Simulation summary

Crystal, Space group, Case, Method, Remark, ΔE_sub [eV]
Fe3Co3PdNi9, Pm, "Pt-for-Co substitution (next to 1 Co, 2 Fe, 7 Ni and 2 Pd), 1-in-6 replacement", r2SCAN+rVV10, doubtful: it includes the strain energy of another functional's geometry, -0.25
Sc4IrBi2, C2/c, "Pt substituting for Ir, 1 in 4", r2SCAN+D3(BJ), -, -0.47
Zr4CoAg, P4/mcc, "Nb-for-Zr substitution, 1-in-16 replacement", DFT (r2SCAN), -, 0.45
In7GaAs8, I-4m2, "P-for-As substitution (next to 4 In), 1-in-16 replacement", hybrid DFT (HSE06), doubtful: it includes the strain energy of another functional's geometry, 0.07
Cd8SeTe7, P3m1, "Bi-for-Te substitution (site 1 of 7), 1-in-21 replacement", BLYP, doubtful: it includes the strain energy of another functional's geometry, 1.76
Ti4Pt3NiGe4, Amm2, "As substituting for Ge (next to 4 Pt), 1 in 8", PET-MAD-S 1.6 (machine-learned potential), -, -0.09
WPt6Cu, P4/mmm, "Ni-for-Cu substitution, 1-in-4 replacement", DFT (r2SCAN), -, 0.25
Sc2Pd3Al, P-3m1, "Cd-for-Al substitution, 1-in-8 replacement", hybrid DFT (HSE06), -, 0.68
HfCo3Al2, P-3m1, "Ga-for-Co substitution (next to 4 Al and 4 Hf), 1-in-18 replacement", DFT (r2SCAN), doubtful, 0.93
Y4ZnSe3, Pm-3m, "Ni-for-Zn substitution, 1-in-4 replacement", hybrid DFT (HSE06), doubtful: it includes the strain energy of another functional's geometry, 0.65
Ni3GeS4, I-42m, "Cr substituting for Ni (site 1 of 2), 1 in 12", PET-OMat-S (machine-learned potential), -, 0.08
Ba4Mg3, I4/mmm, "La substituting for Ba (4-fold site), 1 in 20", SG4, doubtful: it includes the strain energy of another functional's geometry, 0.47
W2MoReS8, Imm2, "Ta-for-W substitution, 1-in-4 replacement", rVV10, -, -1.14
Sc4SiTe3, P2/c, "S substituting for Te (site 1 of 3), 1 in 12", MACE-MPA-0 (machine-learned potential), -, -1.17
Ag5Pb2O6, P-31m, "Bi-for-Ag substitution (3-fold site), 1-in-10 replacement", vdW-DF3-opt1, doubtful: it includes the strain energy of another functional's geometry, -0.38
6H-zinc sulfide, -, "Ge-for-S substitution (site 1 of 3), 1-in-24 replacement", DFT (PBEsol), -, 4.03
corundum-type vanadium sesquioxide, -, "P-for-O substitution, 1-in-24 replacement", GAM, doubtful: it includes the strain energy of another functional's geometry, 5.76
LaPdHg, P31m, "Co-for-Pd substitution (next to 6 Hg and 3 La), 1-in-9 replacement", r2SCAN+rVV10, -, 1.87
Hf2Zr2S5Te3, -, "Cl-for-S substitution (site 3 of 5) in a sheet, 1-in-15 replacement", hybrid DFT (HSE06), doubtful: it includes the strain energy of another functional's geometry, -0.18
Ga5PAs3Sb, R3m, "Bi-for-As substitution (site 1 of 3), 1-in-12 replacement", r2SCAN+rVV10, -, 1.28
Cd2HgSe2Te, Imm2, "Bi-for-Te substitution, 1-in-5 replacement", DFT (PBEsol), -, 1.61
Sc5Si3, P63/mcm, "Hf-for-Sc substitution (8-fold site), 1-in-30 replacement", vdW-DF-cx, doubtful: it includes the strain energy of another functional's geometry, 0.22
Ca3Mg7Zn4, C2/m, "Cd substituting for Mg (3-fold site), 1 in 21", DFT (PBEsol), -, -0.29
Mo3GaSe3, P63/m, "Al-for-Ga substitution, 1-in-4 replacement", DFT (r2SCAN), -, 0.75
LaPtCu4, P-6m2, "Ni substituting for Pt, 1 in 6", r2SCAN+rVV10, -, 1.23
Ag2Cu3, P4/nmm, "Zn-for-Ag substitution (13-fold site), 1-in-16 replacement", SevenNet-l3i5 (machine-learned potential), -, -0.31
LaPt4Zn, Cmmm, "Mg substituting for Zn, 1 in 6", hybrid DFT (HSE06), doubtful: it includes the strain energy of another functional's geometry, -0.31
Hf3ZrSSe7, P3m1, "Bi-for-Se substitution (site 7 of 7), 1-in-21 replacement", HSE06+D3(BJ), doubtful: it includes the strain energy of another functional's geometry, 3.24
Rb2BaO2, C2/m, "Cl substituting for O, 1 in 14", DFT (PBEsol), -, -1.28
Cu9Al2Ge, P4/mmm, "Sb-for-Ge substitution, 1-in-4 replacement", r2SCAN+rVV10, -, 0.58
half-Heusler TiPtGe, -, "Re-for-Ge substitution, 1-in-8 replacement", hybrid DFT (HSE06), doubtful: it includes the strain energy of another functional's geometry, 5.25
NbPtSi, Pnma, "Fe-for-Pt substitution, 1-in-8 replacement", hybrid DFT (HSE06), doubtful: it includes the strain energy of another functional's geometry, 1.78